Computed values

formula & symmetry & case & functional & remark & result \\
\hline
AlAs & F$\bar{4}$3m & N_As at the (110) APB, after a lateral shift from the ideal structure, charge state 0 & PBEsol on r2SCAN geometries & not checked against measurements; the reference site may not be converged & E$_{seg}$ at the site nearest the fault plane, negative for binding 0.569 eV; ΔE$_{seg}$ (most favorable site near the fault, negative = segregation favored) -0.319 eV \\
amorphous SiO2 with 4.1 OH per nm² & - & reaction [C4H9O3P]H* + MoO2Cl2 → [C4H9O3P]MoO2Cl* + HCl at a full inhibitor layer of butylphosphonic acid (bound by BuPO3H2 + OH* → PC4H10O3* + H2O; 3.4 per nm²), 1.45 nm² cell, gas at 10 Pa & transition-state theory on optB88-vdW//r2SCAN+rVV10 & not checked against measurements; a chelated product may be lower; one patch of a glass that a learned potential made; the slab has a lower form; with estimated vibrations & lg(r$_{net}$ / s⁻¹) per site, competing pathways excluded, T = 250 °C 3.6; lg(r$_{net}$ / s⁻¹) per site, competing pathways excluded, T = 400 °C 2.8; lg(r$_{net}$ / s⁻¹) per site, competing pathways excluded, T = 550 °C 2.3 \\
SiH3Cl adsorbed on Ir(111), with a quarter layer of O in fcc hollows (2×2) & - & coverage 0.98 per nm², reacted: split into SiCl (on Ir and O), 2 × H (on Ir) and OH (with O from the surface, unbound), 3 Si-H bonds opened & r2SCAN+rVV10 & not checked against measurements; other products may be lower & adsorption energy of the reacted state relative to the gas-phase molecule (negative if exothermic) -4.43 eV \\
dissociation of adsorbed SiH$_{3}$ into SiH$_{2}$* and H* on Si-terminated NbSi$_{2}$(10$\bar{1}$2) & - & - & harmonic transition-state theory on RPBE//rev-vdW-DF2 & - & base-10 logarithm of the forward reaction rate constant in s⁻¹ at 200 °C 12.2; base-10 logarithm of the forward reaction rate constant in s⁻¹ at 300 °C 12.3; base-10 logarithm of the forward reaction rate constant in s⁻¹ at 400 °C 12.5; common logarithm of the rate constant of the back reaction in s⁻¹ per site, at 300 °C and unit coverages 8.8 \\
hydroxylated (111)-oriented MgO slab with 13.1 bridged OH groups per nm² & - & O atom (in C2F3O2; bonded to C, and to 3 Mg of the surface) of the adsorbed product of the step OH* + CF3COOH → O2CCF3* + H2O, adsorbate coverage of 1.09 per nm² & HSE06 ΔSCF on r2SCAN+rVV10 geometries & not checked against measurements; the product may have lower forms & O 1s binding energy shift relative to O bonded to C in gas-phase CF$_{3}$COOH -3.91 eV \\
rocksalt TiN & Fm$\bar{3}$m & V$_{\mathrm{Ti}}$-mediated Zr$_{\mathrm{Ti}}$ diffusion, path: the lowest for long-range travel & RPBE & not checked against measurements & migration barrier E$_{m}$ 4.24 eV; activation volume for migration (positive when the barrier increases with pressure) 4.4 Å³; strain derivative of the migration barrier for biaxial strain in the (001) plane (tensile positive), minimum over orientations -292 meV/%; dE_m/dε for in-plane biaxial strain, (001) plane (ε > 0 in tension, max. over orientations) -21 meV/%; (∂E$_{m}$/∂ε)_min over orientations, uniaxial stress along [100], tension positive -119 meV/%; upper limit over orientations of the slope of hopping barrier versus tensile strain, uniaxial loading along [100] 102 meV/% \\
beryllium–sodium neutral-atom pair in isolation & - & lowest electronic state found, classical scattering, repulsive part of the potential, vs. center-of-mass energy & scalar-relativistic ωB97M-V & not checked against measurements & momentum transfer cross-section σ$_{mt}$ at a collision energy of 100 eV 1.35 Å²; momentum transfer cross-section σ$_{mt}$ at a collision energy of 300 eV 0.656 Å²; momentum transfer cross-section σ$_{mt}$ at a collision energy of 1000 eV 0.222 Å²; momentum transfer cross-section σ$_{mt}$ at a collision energy of 3000 eV 0.0695 Å² \\
the reaction W((CH3)3CN)(N(CH3)2)* → W(N(CH3)2)* + (CH3)3CN* on W(110) & - & - & optB88-vdW//rev-vdW-DF2 & the same calculation in rev-vdW-DF2 missed its lab check; an earlier saddle may be higher; the saddle is mainly another motion than the bond's breaking & activation barrier relative to the adsorbed reactant 0.66 eV \\
Ni-terminated δ-Ni$_{2}$Si(100) with Cu substituted for one Ni atom 0.7 Å below the surface & - & b < a < c setting & r2SCAN+rVV10 on rescaled rev-vdW-DF2 geometries & the same calculation in rev-vdW-DF2 missed its lab check on pure metals & energy of the impurity at this site relative to the same kind of site 3.8 Å deep (negative means more stable here) -0.43 eV \\
a-In–Ga–Zn–O with cation ratio In:Ga:Zn = 1:3:2 & - & O atom (bonded to 2 Ga and 1 Zn; 3.66 Å from the defect) at an O vacancy holding one H (charge +1; as H on metal; the missing O was bonded to 1 In and 2 Ga; nearest metals Ga at 1.9 Å, Ga at 1.9 Å, In at 2.7 Å, Zn at 3.4 Å and In at 3.5 Å) & r2SCAN & not checked against measurements; a learned potential made the glass; without the cell's charged background, about 0.2 eV higher per unit of positive charge; with the core hole its sign may differ & initial-state O 1s core-level shift (CLS) from the mean O binding energy in the defect-free film 0.69 eV; defect-induced initial-state shift in the O 1s binding energy of the same atom 0.04 eV \\
gas-phase reaction [Mg(NH2)2]2 → 2 Mg(NH2)2 & - & - & a collision-limit estimate on PBE0-D3(BJ) & not checked against measurements & maximum possible log10 k∞ at 200 °C, k∞ in s⁻¹ -9.6; maximum possible log10 k∞ at 300 °C, k∞ in s⁻¹ -4.6; maximum possible log10 k∞ at 400 °C, k∞ in s⁻¹ -1.1 \\
NaSn$_{5}$ & P$\bar{4}$2$_{1}$m & r2SCAN lattice parameters and atomic positions & HSE06 + Boltzmann transport with a constant mean free path & not checked against measurements & transverse orbital magnetoresistance Δρ/ρ at Bλ = 100 T nm (averaged over three axes) 3.5 %; transverse orbital magnetoresistance Δρ/ρ at Bλ = 1000 T nm (averaged over three axes) 150 %; longitudinal orbital MR (three-axis average, field × mean free path = 100 T nm) 0.93 %; longitudinal orbital MR (three-axis average, field × mean free path = 1000 T nm) 13 % \\
hydroxylated monoclinic HfO$_{2}$($\bar{1}$11) surface (2.3 terminal OH/nm², 2.3 bridging OH/nm²) & - & C atom (in C5HF6O2; bonded to O and 2 C; one of 2 alike) of reacted hexafluoroacetylacetone (enol) (split into C5HF6O2 (on Hf) and H (on O)), adsorbate coverage of 0.76 per nm² & r2SCAN ΔSCF on r2SCAN+rVV10 geometries & its lab check passed, but had no case like this; other products may be lower; less sure, as electrons probably drifted into a level that the hole pulls down & C 1s binding energy (referenced to the vacuum level of the adsorbate-free surface, calibrated to one measured line) 292.82 eV \\
freestanding (011)-oriented ZrO$_{2}$ thin film 12 cation layers thick, cut from the ferroelectric orthorhombic Pca2_1 phase & - & polar axis along c, 1×2 supercell, 1 O²⁻ transferred from the negative to the positive surface per 76 Å² & r2SCAN+rVV10 & not checked against measurements; the k-mesh can miss a band edge & bulk-referenced electron affinity (positive polarization face) 1.88 eV; depth of the bulk conduction band minimum below the vacuum level of the negative polar face 1.97 eV \\
dual cation-doped m-Hf$_{0.5}$Zr$_{0.5}$O$_{2}$ (P21/c) with Al on 3.12% and Y on 3.12% of cation sites and charge-compensating vacancies on 1.56% of O sites & - & stress-free, Hf$_{15}$Zr$_{15}$AlYO$_{63}$ SQS supercell, one configuration & PBEsol & not checked against measurements & energy relative to the polar o-phase (Pca2_1) -52.5 meV per formula unit \\
silicon vacancy near the interface between SiO$_{2}$ and Si(001) in model 3 & - & 3.3 Å into the Si from interface 2, at a site bonded to 4 Si & r2SCAN & one site in one model; shallow levels aren't counted; a nearby site is lower; a lower state of another sort isn't counted; the defect moves or rebonds away from this site; includes a wider rearrangement of the stack & most stable defect charge state with the Fermi energy at the top of the silicon valence band 0.00 e; q(E$_{F}$ = E$_{C}$), Si -2 e \\